Relaxed structures from a DFT study of F on O's site next to Sr on Hf's site in HfO2 (Pca21); on the O site with 3 Hf at a mean 2.10 Å

They can include metastable forms, forms that only their symmetry keeps from distorting, and reference structures, such as a clean host or a free molecule. Many lattices were held, and may come from another functional. Learned potentials proposed many of the starting structures, and made any amorphous part.

A supercell with the defect (1 F, 47 Hf, 95 O and 1 Sr atoms, net moment 1 μB), relaxed in HSE06:
144
Lattice="-5.2461 -10.0602 5.0588 -5.2461 5.0301 -10.1176 5.2461 -5.0301 -10.1176" pbc="T T T"
Hf -0.179 -1.168 -17.695
O -1.389 -4.827 -16.454
O -1.394 0.212 -16.399
O -0.706 -2.164 -15.879
Hf -2.435 -6.192 -15.196
Hf 0.17 -3.863 -15.182
Hf -2.441 -1.167 -15.159
O -3.899 -5.27 -13.911
O -1.237 -4.828 -13.907
O -3.837 -0.188 -13.912
O -1.216 0.19 -13.891
O -1.97 -7.224 -13.376
O -4.549 -2.877 -13.362
O 0.694 -2.859 -13.373
O -1.933 -2.167 -13.345
F -4.523 -7.839 -13.068
Hf -0.204 -6.208 -12.653
Hf 2.422 -3.886 -12.676
Hf -2.714 -8.952 -12.582
Hf -5.517 -6.061 -12.585
Hf -2.811 -3.862 -12.64
Hf -0.187 -1.178 -12.643
Hf -2.803 1.18 -12.622
O 3.702 -4.978 -11.479
O -1.393 -9.893 -11.365
O -4.058 -5.196 -11.367
O 1.142 -5.2 -11.399
O -1.447 -4.853 -11.383
O -4.031 -0.195 -11.385
O -1.408 0.186 -11.377
O -4.032 -10.243 -11.345
O -0.727 -7.211 -10.852
O -5.943 -2.174 -10.857
O -3.312 -7.913 -10.776
O -5.96 -7.174 -10.828
O -3.323 -2.861 -10.829
O 1.973 -2.88 -10.833
O -0.692 -2.172 -10.837
O -3.301 2.129 -10.783
Hf -2.465 -11.258 -10.089
Hf -5.085 -8.877 -10.103
Hf 0.193 -8.866 -10.133
Hf -2.466 -6.205 -10.105
Hf 2.78 -6.217 -10.094
Hf 0.158 -3.868 -10.116
Hf -5.07 -3.829 -10.075
Hf -2.45 -1.17 -10.113
Hf -5.066 1.179 -10.103
O -1.224 -9.842 -8.864
O 1.35 -5.235 -8.862
O -6.459 -4.854 -8.852
O -1.222 -4.839 -8.856
O -3.839 -0.203 -8.853
O -6.456 0.173 -8.861
O -1.228 0.19 -8.858
O -3.848 -10.249 -8.831
O -3.84 -5.218 -8.847
O 3.888 -4.941 -8.748
O -7.123 -2.191 -8.358
O -1.908 -12.233 -8.301
O -4.547 -7.886 -8.283
O 0.706 -7.892 -8.32
O 3.344 -7.26 -8.31
O -7.164 -7.201 -8.299
O -1.924 -7.189 -8.294
O -4.523 -2.863 -8.291
O 0.754 -2.825 -8.346
O -1.905 -2.18 -8.314
O -4.54 2.166 -8.291
Hf -0.125 -11.184 -7.71
Hf -2.836 -8.862 -7.598
Hf 2.458 -8.892 -7.585
Hf -5.428 -6.183 -7.569
Hf -0.175 -6.208 -7.587
Hf -8.037 -3.865 -7.574
Hf -2.784 -3.865 -7.577
Hf 2.448 -3.893 -7.594
Hf -5.412 -1.171 -7.583
Hf -0.186 -1.171 -7.582
Hf -2.801 1.177 -7.592
O 1.219 -10.194 -6.37
O -9.142 -5.352 -6.408
O -4.053 -10.243 -6.309
O -1.411 -9.861 -6.293
O -4.008 -5.229 -6.325
O 1.226 -5.221 -6.33
O -6.602 -4.8 -6.31
O -1.39 -4.85 -6.328
O -4.017 -0.182 -6.333
O -1.402 0.19 -6.336
O -8.46 -2.748 -5.908
O -0.754 -11.76 -5.808
O -3.327 -7.906 -5.771
O 1.92 -7.885 -5.757
O -5.962 -7.181 -5.776
O -0.711 -7.224 -5.783
O -3.311 -2.873 -5.777
O 1.919 -2.858 -5.781
O -0.702 -2.176 -5.795
O -3.328 2.16 -5.763
O -5.89 -2.123 -5.745
Sr 0.054 -13.82 -5.091
Hf -5.111 -8.863 -5.058
Hf 0.185 -8.891 -5.053
Hf -7.727 -6.169 -5.051
Hf -2.446 -6.199 -5.058
Hf -5.061 -3.847 -5.056
Hf -2.443 -1.178 -5.06
Hf -2.588 -11.211 -4.999
Hf 0.183 -3.85 -5.049
O -3.89 -10.216 -3.766
O -1.292 -9.809 -3.772
O -3.829 -5.211 -3.806
O -6.44 -4.844 -3.779
O -1.204 -4.849 -3.812
O -3.861 -0.209 -3.811
O -1.227 0.189 -3.819
O -9.033 -5.215 -3.697
O -1.84 -12.265 -3.294
O -4.546 -7.873 -3.259
O -1.907 -2.198 -3.289
O -7.151 -7.204 -3.222
O -1.929 -7.169 -3.235
O -4.554 -2.863 -3.231
O 0.711 -2.861 -3.241
Hf -2.83 -8.84 -2.517
Hf -5.415 -6.208 -2.519
Hf -0.168 -6.194 -2.534
Hf -2.793 -3.857 -2.539
Hf -0.173 -1.169 -2.506
O -4.034 -10.244 -1.276
O -1.431 -9.851 -1.252
O -4.027 -5.212 -1.279
O -1.397 -4.838 -1.281
O -3.341 -7.876 -0.719
O -5.948 -7.188 -0.69
O -3.332 -2.862 -0.734
O -0.693 -2.177 -0.704
Hf -2.473 -11.241 0.03
Hf -5.082 -8.901 -0.001
Hf -2.418 -6.204 -0.011
O -3.859 -10.228 1.227
O -3.826 -5.215 1.228
O -4.558 -7.893 1.825
